WRu2Ir (Cmcm, No. 63) / MACE-MPA-0 (machine-learned potential) / compression modulus 387 GPa
corundum-type In2S3, substitutional Na on the In site (NaIn), 1/12 substitution / DFT-PBEsol / calculated maximum gap around the Fermi energy 0.287 eV / calculated E_LUMO − E_HOMO 0.000 eV; vs experiment: undoped In2S3 (I41/amd): band gap 2.1 eV
Sb6S2Se3Te4 (P1, No. 1), neutral Se vacancy (VSe) (site 2 of 3), 30-atom simulation cell, with respect to the elemental phases / HSE06+D3(BJ) (remark: doubtful: it includes the strain energy of another functional's geometry) / E_form 1.7 eV
Zr5Zn4Ga (P4/mmm) / DFT-PBEsol / mean atomic volume 18 Å³/atom
Nb2Ni7 (C2/m, No. 12), (001)-oriented surface, 17.6 Å thick / DFT-HSE06 / E_vac − E_F 4.9 eV
Mg3Sc4Ru (P4/mmm), (110) surface, 6.8 Å film / DFT-HSE06 (remark: doubtful: it includes the strain energy of another functional's geometry) / surface energy σ 1.3 J m⁻²
KHoS2 (R-3m, No. 166), (11-20)-oriented surface, 4.0 Å thick / DFT-PBEsol (remark: not the ground state) / surface energy σ 0.6 J m⁻²
Ta2AlC MAX phase (P63/mmc), (10-10) surface, 8.0 Å film / HSEsol+SOC (remark: doubtful: it includes the strain energy of another functional's geometry) / surface energy σ 3.4 J m⁻²
MgTiIrRh (F-43m, No. 216), neutral antisite Mg on the Ir sublattice (MgIr), 32-atom simulation cell, with respect to the elemental phases / DFT-PBEsol / E_form 2.2 eV
MgGe2O3 (C2/m) / DFT-PBEsol / median optical excitation energy 5.386 eV / orientationally averaged effective hole mass (harmonic average) 1.708 m0
Au8Cu4Bi (C2/m), neutral Au vacancy (site 1 of 4), 26-atom cell, from the pure elements / MACE-MPA-0 (machine-learned potential) / E_form 0.6 eV
Mo2RuCu (P4mm, No. 99) / SOGGA (remark: doubtful: it includes the strain energy of another functional's geometry) / ΔH_f 0.2 eV atom⁻¹
CaNi2Ga2, slab cut parallel to the (100) plane, t ≈ 8 Å, outermost Ca atoms replaced with Li / DFT-r2SCAN / DOS within ~0.2 eV of E_F 0.527 states/eV per atom
Co2AlSi2 (P-3m1, No. 164), substitutional Ge on the Al site (GeAl), 1/9 substitution / WC (remark: doubtful: it includes the strain energy of another functional's geometry) / ΔE_sub 0.9 eV
MoW3Sb6 (Cm, No. 8) / DFT-r2SCAN / mean atomic volume 21 Å³/atom
ilmenite CdTiO3 (R-3) / DFT-HSE06 / strong-absorption onset (α = 10 μm⁻¹) 4.978 eV / R(589 nm) 12.98 % / RI at 589 nm 2.126 / extinction coefficient k at 589 nm 0.000 / RI at 193 nm 2.320 / extinction coefficient k at 193 nm 1.316
GaBP2 (Pmc21, No. 26), neutral Ga self-interstitial (Ga_i), simulation box of 32 atoms / DFT-r2SCAN / total spin moment m_s of the cell 1 Bohr magnetons / largest atomic spin magnetic moment 0.096 Bohr magnetons
Pt8Ni (I4/mmm, No. 139), (001)-oriented surface, 7.7 Å thick / MEAM (force field) / surface energy σ 2.2 J m⁻²
Co2ZnSi, slab cut parallel to the (110) plane, around 11 Å in thickness, indices relative to the ordered structure's axes, outermost Co exchanged for Fe / DFT-PBEsol / DOS within ~0.2 eV of E_F 0.891 states/eV per atom / DOS spin polarization near E_F -42.71 % / largest atomic spin magnetic moment 1.704 Bohr magnetons
FePtNi, (100) film, about 8 Å thick (on the ordered crystal's own axes), with Pd for the outermost Fe / DFT-HSE06 / DOS within ~0.2 eV of E_F 0.307 states/eV per atom / DOS spin polarization near E_F -27.85 % / largest atomic spin magnetic moment 3.528 Bohr magnetons
ScTi3 (Pmmn, No. 59), (001)-oriented surface, 15.7 Å thick / DFT-HSE06 / DOS within ~0.2 eV of E_F 0.789 states/eV per atom
Ag2TlAlS4 (I-4, No. 82) / DFT-PBEsol / electron effective mass 0.10 m0
SnGe2 (I-4m2, No. 119), substitutional Al on the Ge site (AlGe) (next to 4 Sn), 1/20 substitution / optPBE-vdW / DOS within ~0.4 eV of E_F 0.160 states/eV per atom
V3Mo5N8 (P2/m, No. 10), neutral vanadium vacancy (Vac_V) (site 1 of 2), simulation box of 32 atoms / HSEsol / total spin moment m_s of the cell 0.123 Bohr magnetons / largest atomic spin magnetic moment 1.672 Bohr magnetons